Crystal & Space group & System & Theory & Remark & Photoluminescence linewidth at 300 K for recombination of a conduction-band electron with the defect in charge state +1 [eV] \\
\hline
orthorhombic O4 Sr1 Y2 & #63 & substitutional manganese on the yttrium site & r2SCAN with HSE06 band edges & further charges may be stable & 0.77 \\